Compound & System & Theory & Remark & Isotropic hyperfine interaction with the indium-115 nucleus [MHz] & A_min(¹¹⁵In) (hyperfine principal value of smallest magnitude) [MHz] & Second-strongest principal hyperfine coupling to the indium-115 nucleus [MHz] & Largest-magnitude principal value of the ¹¹⁵In hyperfine tensor [MHz] \\
\hline
InGaZnO₄ in a low-density amorphous state at 4.75 g/cm³ & In atom (neighbours O at 2.05, 2.05, 2.11, 2.17 and 2.38 Å; nearest metal In at 3.16 Å; 3.01 Å from the defect) at an O vacancy (charge +1; the missing O was bonded to 3 In; nearest metals In at 2.2 Å, In at 2.3 Å, In at 3.0 Å, Zn at 3.2 Å and In at 3.7 Å) & r2SCAN & not checked against measurements; a learned potential made the glass; this method's Ga and In couplings were 30 to 70% too small in two measured radicals; the isotropic part lacks core polarization; this form is never the stable one in HSE06 & 249 & 248 & 248 & 250 \\
amorphous In-Ga-O with In:Ga = 2:1 & In atom (neighbours O at 2.09, 2.10, 2.12, 2.18 and 2.36 Å; nearest metal Ga at 2.89 Å; 5.04 Å from the defect) at an O vacancy (charge +1; the missing O was bonded to 2 In and 1 Ga; nearest metals Ga at 1.9 Å, In at 2.0 Å, In at 2.7 Å, In at 3.3 Å and In at 3.5 Å) & HSE06 on r2SCAN geometries & not checked against measurements; a learned potential made the glass; it may ionize in a larger cell; this method's Ga and In couplings were 30 to 70% too small in two measured radicals; the isotropic part lacks core polarization; this form is never the stable one in HSE06 & 160 & 156 & 156 & 166 \\
amorphous In-Zn oxide (In:Zn = 1:2) & In atom (neighbours O at 2.11, 2.14, 2.14, 2.17 and 2.27 Å; H at 2.18 Å; nearest metal Zn at 3.03 Å; 2.18 Å from the defect) at interstitial H (charge 0; as H on metal; nearest metals Zn at 1.7 Å, In at 2.2 Å, Zn at 2.3 Å, Zn at 2.7 Å and In at 3.2 Å) & LAK on r2SCAN geometries & a learned potential made the glass; the structure isn't a minimum in HSE06; the isotropic part lacks core polarization; this form is never the stable one in HSE06 & -133 & -126 & -134 & -137 \\
a-In–Ga–Zn–O with cation ratio In:Ga:Zn = 4:2:3 & In atom (neighbours O at 2.06, 2.13, 2.20, 2.26 and 2.33 Å; nearest metal Zn at 3.05 Å; 2.18 Å from the defect) with the most spin in its sphere at an O vacancy (charge +1; the missing O was bonded to 4 In; nearest metals In at 2.2 Å, In at 2.3 Å, In at 2.4 Å, In at 2.5 Å and In at 3.2 Å) & HSE06 on r2SCAN geometries & not checked against measurements; a learned potential made the glass; it may ionize in a larger cell; this method's Ga and In couplings were 30 to 70% too small in two measured radicals; the isotropic part lacks core polarization; this form is never the stable one in HSE06 & 1404 & 1376 & 1377 & 1458 \\
amorphous In-Ga-O with In:Ga = 1:1 & In atom (neighbours O at 2.05, 2.06 and 2.08 Å; nearest metal In at 3.19 Å; 1.56 Å from the defect) with the most spin in its sphere at an O vacancy holding one H (charge 0; as H on metal; the missing O was bonded to 3 In and 1 Ga; nearest metals In at 1.6 Å, Ga at 2.2 Å, In at 2.3 Å, In at 3.3 Å and Ga at 3.6 Å) & HSE06 on r2SCAN geometries & not checked against measurements; a learned potential made the glass; this method's Ga and In couplings were 30 to 70% too small in two measured radicals; the isotropic part lacks core polarization; this form is never the stable one in HSE06 & 3401 & 3296 & 3297 & 3611 \\
a-In–Ga–Zn–O with cation ratio In:Ga:Zn = 1:2:1 & In atom (neighbours O at 2.03, 2.13, 2.13 and 2.22 Å; nearest metal Ga at 2.93 Å; 2.25 Å from the defect) at an O vacancy (charge +1; the missing O was bonded to 2 In and 1 Ga; nearest metals Ga at 1.9 Å, In at 2.2 Å, In at 2.3 Å, Zn at 2.9 Å and In at 3.7 Å) & HSE06 on r2SCAN geometries & not checked against measurements; a learned potential made the glass; this method's Ga and In couplings were 30 to 70% too small in two measured radicals; the isotropic part lacks core polarization; this form is never the stable one in HSE06 & 502 & 478 & 479 & 548 \\
amorphous In-Ga-Zn oxide (In:Ga:Zn = 1:3:2) & In atom (neighbours O at 2.08, 2.09, 2.13, 2.24 and 2.27 Å; nearest metal Ga at 2.99 Å; 2.59 Å from the defect) at an O vacancy (charge +1; the missing O was bonded to 3 In and 1 Ga; nearest metals Ga at 1.8 Å, In at 2.4 Å, In at 2.5 Å, In at 2.6 Å and Zn at 3.0 Å) & HSE06 on r2SCAN geometries & not checked against measurements; a learned potential made the glass; this method's Ga and In couplings were 30 to 70% too small in two measured radicals; the isotropic part lacks core polarization; this form is never the stable one in HSE06 & 127 & 123 & 123 & 136 \\
a-In–Ga–Zn–O with cation ratio In:Ga:Zn = 3:2:1 & In atom (neighbours O at 2.06, 2.07, 2.10, 2.10 and 2.48 Å; nearest metal Ga at 3.02 Å; 2.33 Å from the defect) at an O vacancy (charge +1; the missing O was bonded to 3 In and 1 Ga; nearest metals Ga at 1.5 Å, In at 1.9 Å, In at 2.3 Å, In at 2.9 Å and Ga at 3.7 Å) & LAK on r2SCAN geometries & not checked against measurements; a learned potential made the glass; the isotropic part lacks core polarization; this form is never the stable one in HSE06 & -53.5 & -46.6 & -56.6 & -57.4 \\
a-In–Ga–Zn–O with cation ratio In:Ga:Zn = 2:1:2 & In atom (neighbours O at 2.08, 2.13, 2.14, 2.14 and 2.16 Å; nearest metal Ga at 3.12 Å; 4.3 Å from the defect) at an O vacancy (charge +1; the missing O was bonded to 1 In and 2 Ga; nearest metals Ga at 1.6 Å, Ga at 2.0 Å, In at 2.5 Å, Zn at 3.4 Å and Zn at 3.5 Å) & r2SCAN & not checked against measurements; a learned potential made the glass; the structure isn't a minimum in HSE06; it may ionize in a larger cell; this method's Ga and In couplings were 30 to 70% too small in two measured radicals; the isotropic part lacks core polarization; this form is never the stable one in HSE06 & 84.7 & 83.2 & 83.6 & 87.4 \\
amorphous In-Ga-O with In:Ga = 1:2 & In atom (neighbours O at 2.07, 2.14, 2.18, 2.20, 2.32 and 2.52 Å; nearest metal Ga at 3.00 Å; 4.19 Å from the defect) at an O vacancy (charge +1; the missing O was bonded to 1 In and 3 Ga; nearest metals In at 2.0 Å, Ga at 2.1 Å, Ga at 2.2 Å, Ga at 2.4 Å and Ga at 3.1 Å) & LAK on r2SCAN geometries & not checked against measurements; a learned potential made the glass; the isotropic part lacks core polarization; this form is never the stable one in HSE06 & 91.0 & 88.0 & 88.0 & 96.0 \\
amorphous In-Zn oxide (In:Zn = 1:1) & In atom (neighbours O at 2.10, 2.16, 2.17, 2.20, 2.25 and 2.39 Å; nearest metal In at 3.01 Å; 2.65 Å from the defect) at interstitial H (charge 0; as H on metal; nearest metals Zn at 1.7 Å, In at 2.2 Å, Zn at 2.3 Å, In at 2.6 Å and Zn at 2.9 Å) & LAK on r2SCAN geometries & a learned potential made the glass; the structure isn't a minimum in HSE06; the isotropic part lacks core polarization; this form is never the stable one in HSE06 & -80.9 & -78.7 & -80.6 & -83.4 \\
a-In–Ga–Zn–O with cation ratio In:Ga:Zn = 3:1:2 & In atom (neighbours O at 2.14, 2.14, 2.18, 2.23, 2.34 and 2.35 Å; nearest metal In at 3.13 Å; 4.42 Å from the defect) at an O vacancy (charge +1; the missing O was bonded to 3 In; nearest metals In at 2.0 Å, In at 2.0 Å, In at 2.2 Å, Ga at 3.5 Å and Zn at 3.7 Å) & HSE06 on r2SCAN geometries & not checked against measurements; a learned potential made the glass; this method's Ga and In couplings were 30 to 70% too small in two measured radicals; the isotropic part lacks core polarization; this form is never the stable one in HSE06 & 127 & 124 & 124 & 134 \\